DFT results

## InGaZnO4 (amorphous, low density, 4.75 g/cm³), Zn atom (neighbours O at 1.90, 2.03 and 2.20 Å; H at 1.68 Å; nearest metal Zn at 2.68 Å; 1.68 Å from the defect) at an O vacancy holding one H (charge 0; as H on metal; the missing O was bonded to 2 In and 1 Zn; nearest metals In at 2.1 Å, Zn at 2.2 Å, In at 2.4 Å, Ga at 3.1 Å and Ga at 3.8 Å)
HSE06 on r²SCAN geometries results
remark: a learned potential made the glass; it may ionize in a larger cell; this form is never the stable one in HSE06
s-projected atomic spin population (PAW sphere): 0.006 electrons
α minus β p-electron population in the atom's PAW sphere: 0.004 electrons
net spin of d character in the atom's projector augmented-wave sphere: 0.003 electrons